FrGaP in Immm, (100) surface, 7.7 Å film; HSE06; computed smallest direct gap: 0.581 eV
triclinic PdFe2Cu2Ni2 in P-1, no. 2; EAM (force field); G_Hill: 43.62 GPa; Young's modulus E in the Hill approximation: 118.4 GPa; highest phonon frequency at q = 0 for the cell used in the calculation: 255.4 cm⁻¹; ν (Hill average): 0.357; speed of sound (longitudinal, polycrystalline): 4.642 km s⁻¹; isotropic aggregate VS: 2.190 km s⁻¹
tetragonal Ta3VW4 (110) surface in P4/mmm, no. 123, film thickness 9.0 Å; HSE06; electronic density of states near the Fermi level (within about 0.2 eV): 0.736 states/eV per atom
monoclinic Ca3Pd8Au in Cm, no. 8; optB88-vdW; electronic density of states near the Fermi level (within about 0.4 eV): 0.569 states/eV per atom
tetragonal IrCu8 in I4/mmm, no. 139; vdW-DF2; electronic density of states near the Fermi level (within about 0.4 eV): 0.482 states/eV per atom
rhombohedral BaPdAgZn in R3m, no. 160; AM05; electronic density of states near the Fermi level (within about 0.4 eV): 0.400 states/eV per atom
monoclinic Pb2Cd2Sn4Te7S in Cm, no. 8; HSE06 (remark: doubtful: it includes the strain energy of another functional's geometry); energy of mixing ΔE_mix (reference states: PbCdSn2Te4 and PbCdSn2S4, both in space group Imma): 9.230 meV/atom
trigonal Zr3Ti3NiSb2 in P31m, no. 157, vanadium replacing Ti, 1 of 9 replaced; vdW-DF2; electronic density of states near the Fermi level (within about 0.4 eV): 1.044 states/eV per atom
Cs2ThI6 in Fm-3m, (111) surface, 6.9 Å film; r²SCAN; conduction band minimum below the vacuum level: 2.62 eV
Au2SnBi in P-6m2, Si substituting for Bi, 1 in 8; r2SCAN+SOC; electronic density of states near the Fermi level (within about 0.4 eV): 0.395 states/eV per atom
monoclinic GeSi13 in Cm, no. 8, V_Si (q = 0) center (site 13 of 13), 28 atoms/cell; PBEsol; computed E_LUMO − E_HOMO: 0.000 eV
Rh2Au3Zn4 in P-3m1, (10-10) surface, 7.4 Å film; HSE06 (remark: doubtful: it includes the strain energy of another functional's geometry); surface energy σ: 1.50 J/m2
monoclinic MgZn2HgSeTe3 in Pm, no. 6; PBEsol; CBM effective mass: 0.07 mₑ
tetragonal Ti3Ru2Pt (110) surface in P4/mmm, no. 123, film thickness 8.8 Å; r2SCAN+SOC (remark: doubtful: it includes the strain energy of another functional's geometry); surface energy σ: 2.02 J/m2
cubic ZrCu4Zn in F-43m, no. 216; r2SCAN-L; electronic density of states near the Fermi level (within about 0.4 eV): 0.365 states/eV per atom
orthorhombic MoNiSi (010) surface in Pnma, no. 62, film thickness 9.0 Å; r²SCAN; work function: 4.68 eV
orthorhombic ScIn2Al2N5 in Imm2, no. 44, Pb_Al center, 1 of 10 replaced; r²SCAN; energy of substitution: 5.40 eV
CaNi4Ge6 in I-42m, (001) surface, 4.4 Å film; r²SCAN; work function: 4.52 eV
hexagonal Mg3Rh2NiIn3 (10-10) surface in P-62m, no. 189, film thickness 19.6 Å; r2SCAN+rVV10; surface energy σ: 1.53 J/m2
triclinic Zn8AgSe9 in P1, no. 1, closely spaced impurity pair; optB88-vdW (remark: doubtful: it includes the strain energy of another functional's geometry); pair interaction energy (negative = attractive): -0.190 eV
orthorhombic La2MnRh3Sb4 in C222, no. 21; PBEsol; electronic density of states near the Fermi level (within about 0.4 eV): 0.580 states/eV per atom; spin polarization P close to the Fermi level: -4.21 %; largest local magnetic moment (spin contribution): 3.421 μ_B
orthorhombic SrCuZn3 (100) surface in Cmcm, no. 63, film thickness 6.0 Å; HSE06; work function: 3.35 eV
ordered Ca3Ga0.5Al0.5, slab model of the (100) surface, t_film ≈ 13 Å, surface ∥ parent {110}_tet; r²SCAN; work function: 2.96 eV
RuRh2Al3 in P4/mmm, In substituting for Al (8-fold site), 1 in 12; r²SCAN; unit-cell edge length a: 3.003 Å; unit cell dimension c: 8.980 Å; ⟨dNN⟩ (dopant site, 8-fold coordination): 2.653 Å; lattice volume change on a per-atom basis: 2.229 %
orthorhombic FeGeOS (010) surface in P212121, no. 19, film thickness 3.6 Å; LDA; largest local magnetic moment (spin contribution): 0.001 μ_B
Hf2ZrNi in P4/mmm, Au substituting for Ni, 1 in 8; PBEsol; energy of substitution: 0.00 eV
rhombohedral NiTe in R3m, no. 160, two-dimensional (2D) nanosheet, 1L; r2SCAN+D3(BJ); electronic density of states near the Fermi level (within about 0.2 eV): 0.815 states/eV per atom
cubic NbRhSb (110) surface in F-43m, no. 216, film thickness 4.3 Å; r²SCAN; conduction band minimum below the vacuum level: 4.25 eV
monoclinic SrZnSn2 in P21/m, no. 11, Ga_Zn center, 12.5% Ga substitution; r²SCAN; electronic density of states near the Fermi level (within about 0.4 eV): 0.247 states/eV per atom
cubic LiNbIrAl in F-43m, no. 216; PBEsol; G_Hill: 98.87 GPa; Young's modulus E in the Hill approximation: 250.8 GPa; C11: 263.5 GPa; C12: 139.2 GPa; C44: 134.9 GPa; ν (Hill average): 0.269
monoclinic Au5Zn2 (001) surface in C2/c, no. 15, film thickness 11.0 Å; r²SCAN; electronic density of states near the Fermi level (within about 0.2 eV): 0.278 states/eV per atom
hexagonal Mg2RuSn in P63/mmc, no. 194, Sn_Mg (q = 0) center, supercell size: 32 atoms, reference: pure elements; r²SCAN; defect formation energy: -0.22 eV